At the HSE06 ΔSCF level, an O atom (bonded to 4 In at 2.08 to 2.21 Å; 2.0 Å from the defect's centre; 3.8 Å into the amorphous In2O3 from the interface) at an O vacancy (charge +2; 2.6 Å into the amorphous In2O3 from the interface) in a stack of amorphous In2O3 capped with amorphous HfO2 (remark: atoms' shifts narrowly missed their lab check; one small model of the interface; includes a wider rearrangement of the stack) shows an O 1s core-electron binding energy shift (ΔCEBE), zeroed at the interior average of the amorphous In2O3 film without the defect of 0.46 eV. According to r2SCAN+rVV10 on r2SCAN geometries, an extra Co atom in amorphous GeSe (mean over cells' lowest sites) (remark: not checked against measurements; a learned potential made the glass) has a (3+/2+) CTL above the VBM of 0.13 eV.